Calculated properties

[r2SCAN + Landauer transport] asymmetric 101° grain boundary (-1 -2 0)/(0 2 1) in C49 ZrSi2 (remark: this method missed its lab check on pure metals' clean boundaries; a form of nearly equal energy has another resistance; may not be converged): areal resistance = 5.81 fΩ m², R̄ (incident from (-1 -2 0) grain) = 62.8 %, R̄ (incident from (0 2 1) grain) = 68.1 %, Landauer conductance divided by cross-sectional area = 0.1127 ×10¹⁵ S/m²
[DFT-r2SCAN] Mn-for-Si substitution at the (110) twin boundary of MnP-structure NiSi, 1.47 solute atoms per nm² (remark: not checked against measurements): E_seg at the most stable site vs. the same site type in bulk NiSi (negative if bound) = -0.71 eV
[RPBE on r2SCAN geometries] Ir [Fm-3m, No. 225], copper impurity atoms dissolved (remark: the same calculation in r2SCAN missed its lab check on differences between solutes): equilibrium activation energy for diffusion by the vacancy mechanism, relative to its most stable site = 3.70 eV
[DFT-r2SCAN] crystalline silicon (Fd-3m) with 7.7×10²⁰ cm⁻³ of tellurium impurities occupying 1.56% of the lattice sites, periodic array of neutral dopants, at the undoped r2SCAN lattice, no spin-orbit coupling (remark: not checked against measurements; the band is ill-defined at some k-points): fraction of spectral weight remaining in the unfolded band at the Fermi surface (FS) = 63 %, Te band character at E_F = 11 %, pre-doping band weight on the replaced atom at E_F = 1.6 %
[HSE06 on r2SCAN+rVV10 geometries] Mg and Hf co-doped wurtzite GaN (8.33% and 8.33% of cation sites, respectively), stress-free, one quasi-random Ga40Mg4Hf4N48 cell, lowest unconstrained path found for polarization reversal in 48 formula units: theoretical E_gap (at the transition state) = 2.89 eV
[r2SCAN-D4//ωB97X-D3(BJ)] the gas-phase ion-pair formation e⁻ + MoO2F2 → MoO2F⁺ + F⁻ + e⁻ (remark: not checked against measurements): E_th (thermochemical, 0 K) = 11.98 eV
[PBE0-D3(BJ)/SMD//B3LYP-D4] hydrolysis of the Si–C bond in Si(OH)3-CH2SiH3 (a cluster model of SiC or SiCO) by water in aqueous solution, 3 further explicit waters, in pure water, associative path (remark: this method missed its lab check): Gibbs free energy barrier at 25 °C (largest rise from the reactants or any preceding minimum) = 175.5 kJ/mol, log₁₀(k_TST/s⁻¹) per bond (pure H₂O, 25 °C) = -18.0
[DFT-r2SCAN] InAs [F-43m, No. 216], (111) intrinsic stacking fault, under 2% tensile biaxial strain in the plane (remark: not checked against measurements): planar fault energy = 36.8 mJ/m²
[HSE06 on r2SCAN+rVV10 geometries] (100)-oriented 180° domain boundary in polar orthorhombic ZrO2, space group Pca2_1, with the tetragonal pattern kept and the polar layers shifted by half a cell, at -2% biaxial strain across the polar axis (remark: not checked against measurements): theoretical E_gap (of a single domain, on the supercell's k-mesh) = 5.50 eV, theoretical E_gap (with the walls, on the supercell's k-mesh) = 5.48 eV, VBM shift relative to a single domain = 0.04 eV, conduction band offset relative to a single domain = 0.03 eV
[PW6B95-D3(BJ)//ωB97X-D3(BJ)] entrance-channel complex of the gas-phase InF3 + SiCl3 → InF2 + SiCl3F abstraction, doublet (remark: not checked against measurements): H − H(separated reactants) at 298 K = -41.0 kJ/mol
[optB88-vdW//rev-vdW-DF2] surface-bound SiH2I2 on silicon-terminated TaSi2(10-12) (remark: the same calculation in rev-vdW-DF2 missed its lab check; some starts fell apart, so it may be short-lived): chemisorption or physisorption energy (negative if bound) = -1.14 eV, formation energy taking HI(g), SiH4(g) and H2(g) as reference states = -2.51 eV
[r2SCAN+rVV10] P4mm PbZr0.5Ti0.5O3(001) ferroelectric capacitor with SrO-terminated SrMoO3(001) top and bottom electrodes in short circuit, 17 cation planes thick, ending in (Zr,Ti)O2, ordered alloy, cubic perovskite SrMoO3 strained to fit the film, abrupt single-domain model, at the interface that the polarization points away from (remark: not checked against measurements): number of contacts per unit area between film Ti and electrode Sr atoms = 12.6 per nm², minimum Ti(film)–Sr(electrode) interatomic distance d_min = 3.44 angstrom, average contact length d_avg from titanium in the film to strontium in the electrode = 3.44 angstrom
[DFT-PBEsol] Ir_2 cluster on the clean Ti-terminated TiN(111) surface, lowest flat-lying form (remark: includes a change of the slab's own moment; the slab's magnetism may be an artefact): d_min(Ir-Ir) in the cluster = 2.91 angstrom, shortest adsorbate–Ti(surface) distance = 2.38 angstrom, total Bader charge of the cluster = -2.25 e, cluster net spin magnetic moment from Hirshfeld analysis = 0.0 Bohr magnetons, adhesion energy relative to the free cluster frozen in its supported geometry (positive = bound) = 14.61 eV
[r2SCAN ΔSCF on r2SCAN+rVV10 geometries] clean Co(0001), surface Co atom (bonded to 9 Co, and to 2 C and O of the adsorbate; 0.1 Å above the adsorbate-free surface's top heavy atom) beside intact adsorbed acetylacetone (enol), coverage 1.19 per nm² (remark: its lab check passed, but had no case like this; its calibration, in a metal, may not carry over; about the mean of a spin-split line): Co 2p3/2 core-electron binding energy (CEBE) from E_F on a scale anchored to one measured line = 778.36 eV
[r2SCAN+rVV10] bridged organosilica glass (SiCOH) with 25% CH2 and 75% O bridges (simulated as Si32C16O48H32), one H2 molecule, at one cell's bottleneck, in a ring of 8 Si, 2 C and 6 O atoms, centred 1.54 Å from the nearest atom of the undisturbed glass, closest contact H to H 2.17 Å (remark: not checked against measurements; the glass is a bond-switching model; the top is approximate, as no saddle converged): E_a for permeation (highest transition state on the easiest route through the glass vs. the free gas) = 0.23 eV, diffusion activation energy E_D (maximum along the most favourable pathway through the glass, measured from the most stable site) = 0.35 eV, change in the permeation barrier due to zero-point motion = 0.09 eV
[rev-vdW-DF2] AlBr3 adsorbed on Al-terminated Al3Ti(110): minimum adsorbate–surface Al–Ti distance = 2.72 angstrom, shortest adsorbate-surface Al-Al bond length = 2.96 angstrom, minimum adsorbate–surface Br–Al distance = 2.52 angstrom, longest aluminum-bromine bond length in the adsorbate = 2.56 angstrom
[r2SCAN+rVV10] wurtzite Al0.67Sc0.33N in which Ca replaces 6.25% of the cations and 2.08% of the N sites are left vacant for charge compensation, stress-free, one quasi-random Al29Sc16Ca3N47 cell, uniform polarization reversal through the layered hexagonal structure: volume per cation at the transition state = 22.86 Å^3, c/a at the transition state = 1.283, theoretical E_gap (at the transition state) = 1.29 eV
[r2SCAN + Boltzmann transport] AuAl [P21/m, No. 11] (remark: this method missed its lab check): xx component of the phonon-limited resistivity tensor at T = 673 K, a direction = 43.0 uOhm cm, yy component of the phonon-limited resistivity tensor at T = 673 K, b direction = 34.6 uOhm cm, phonon-limited ρ_zz at T = 673 K = 19.0 uOhm cm, off-diagonal xz component of the phonon-limited resistivity tensor at 673 K = 1.85 uOhm cm, directionally averaged electron-phonon resistivity at 673 K = 28.5 uOhm cm
[B2GP-PLYP-D3(BJ)//ωB97X-D3(BJ)] gas-phase dissociative ionization e⁻ + Ru(EtCp)Me(CO)2 → RuMe(CO)2 + EtCp⁺ + 2 e⁻ (remark: not checked against measurements; a ground state's spin is unsure): E_th (thermochemical, 0 K) = 12.47 eV
[CCSD(T)//ωB97X-D3(BJ)] gaseous GeH2Br, name: bromogermyl radical (remark: not checked against measurements): ionization energy without geometry relaxation = 8.75 eV, AIE = 7.86 eV, VEA = 1.65 eV, adiabatic electron affinity = 2.42 eV, vertical detachment energy of the anion = 3.05 eV
[r2SCAN+rVV10] amorphous SiO2 surface with an OH density of 4.1 nm⁻², reaction O-H* + SiH3(NSi2H6) → O-SiH3* + disilazane (first ligand exchange), 1.45 nm² cell (remark: this method missed its lab check on barriers; one patch of a glass that a learned potential made): ΔE‡ (from the adsorbed state) = 0.59 eV, saddle-point energy relative to the separated reactants = -0.07 eV, backward barrier from the adsorbed products = 0.95 eV, effective energy barrier including the desorption step (largest climb from any state to any later state) = 0.59 eV
[ωB97M-V//ωB97X-D3(BJ)] gas-phase dissociative ionization e⁻ + Sn(CH2Ph)Cl3 → Sn(CH2Ph)Cl2⁺ + Cl + 2 e⁻ (remark: not checked against measurements): E_th (thermochemical, 0 K) = 11.18 eV
[HSE06 ΔSCF on r2SCAN+rVV10 geometries] OH-terminated amorphous HfO2 (6.7 OH nm⁻²), surface O atom (bonded to 2 H and Hf; donating 2 H bonds to O; 1.3 Å below the adsorbate-free surface's top heavy atom) beside reacted tBuCOOH (split into C5H9O2 (on Hf) and H (on O)), coverage 0.84 per nm² (remark: its lab check passed, but had no case like this; one small patch, and a learned potential made the glass; other products may be lower): binding energy E_b of the oxygen 1s level with respect to the vacuum level of the surface without adsorbates (calibrated to one measured line) = 538.34 eV, O 1s BE shift from the substrate signal = 3.99 eV
[DFT (LDA)] a bilayer of α-In2Se3 (fourfold side up) on α-In2Se3 (fourfold side down) in AbBcA BaCcB stacking, sites lettered from the bottom, anions in capitals (remark: not checked against measurements; a layer's own planes slip at some shifts, so it may keep its form only by symmetry): valence-band maximum (VBM) vs. vacuum above the slab = -5.114 eV, CB edge position vs. top vacuum level = -4.623 eV
[transition-state theory on rev-vdW-DF2//r2SCAN+rVV10 (no better than guessing on published processes)] bare Ru(0001) versus amorphous HfO2 with 6.7 OH per nm², initial uptake of tetrakis(dimethylamido)hafnium after the inhibitor chlorotrimethylsilane (100 Pa; a full layer wherever it stays), precursor at 10 Pa (remark: this method missed its lab check on sticking probabilities; first steps on ideal surfaces, not a film's selectivity; one patch of a glass that a learned potential made; this approach missed its lab check on selectivity; uptake on HfO2 is rough; uptake on Ru(0001) may be too high): log10 of the uptake selectivity for Ru(0001) over HfO2 (ratio of rates) at 150 °C = 0.0, log10 of the uptake selectivity for Ru(0001) over HfO2 (ratio of rates) at 250 °C = 0.0
[r2SCAN+rVV10] single Cu atom on freestanding InSe monolayer with one Se vacancy in the top Se layer, at the transition state for passing through: z coordinate relative to the sheet's mid-plane = -1.21 angstrom, net atomic charge of Cu from Bader analysis = 0.17 e, μ_Cu (Hirshfeld) = 0.08 Bohr magnetons, net magnetic moment (spin) = 1 Bohr magnetons, d_min(Cu–In) = 2.54 angstrom, d_min(Cu–Se) = 2.55 angstrom
[harmonic transition-state theory on RPBE//rev-vdW-DF2] the reaction cyclo[C(C(C)(CH2))CH(O)CHC(C)CHCH]* → cyclo[C(C(C)(CH2))CH(O)CC(C)CHCH]* + H* on Ru(0001): log10 k_fwd (s⁻¹) at 200 °C = -0.4, log10 k_fwd (s⁻¹) at 300 °C = 2.1, log10 k_fwd (s⁻¹) at 400 °C = 3.9, log10 of the backward rate constant in site⁻¹ s⁻¹ at 300 °C and unit coverages = 8.5
[r2SCAN on r2SCAN+rVV10 geometries] clean Mo(110), intact adsorbed AsH3, coverage 0.89 per nm² (remark: at best metastable, as a reacted form is lower): Φ (with adsorbate) = 4.17 eV
[r2SCAN (VASP)] SiC [P63mc, No. 186], Te substituting for Si at the (0001) single Shockley-type stacking fault, (3,1) in Zhdanov notation,, 4H polytype, Zhdanov numbers counted towards the Si face, charge 0, relative to its cubic site in the bulk (remark: not checked against measurements; a lower structure may be missing): site energy at 0.9 Å from the fault center toward the anion face (cubic stacking) = -0.197 eV, segregation energy in a hexagonally stacked layer 1.6 Å from the fault centre towards the cation face = -0.116 eV, site energy at 3.5 Å from the fault center toward the anion face (cubic stacking) = -0.102 eV, segregation energy in a hexagonally stacked layer 4.1 Å from the fault centre towards the cation face = 0.153 eV, segregation energy in a hexagonally stacked layer 14.2 Å from the fault centre towards the cation face = 0.010 eV
[vdW-DF2] Si2H6 on the bare copper (111) surface, coverage 1.14 per nm², reacted: split into 2 × SiH3 (on Cu), 1 Si-Si bond opened (remark: the same calculation in r2SCAN+rVV10 missed its lab check; other products may be lower): energy change on reactive adsorption of the gas-phase molecule (negative if exothermic) = -0.14 eV
[DFT-r2SCAN] In-substituted wurtzite AlN (25% of all cation sites) with neighboring c-plane cation layers filled one by one, stress-free, Al36In12N48 cell, lowest unconstrained path found for polarization reversal in 48 formula units (remark: not checked against measurements): ferroelectric switching energy barrier = 91.8 meV per formula unit
[DFT-HSE06] t-phase (P42/nmc) HfO2 with Al and Si dopants on 6.25% and 3.12% of the cation sites and compensating vacancies on 1.56% of the O sublattice, stress-free, one quasi-random Hf29Al2SiO63 cell (remark: not checked against measurements; the tetragonal cell is distorted, and is tetragonal only on average): ε_∞ (mean) = 4.28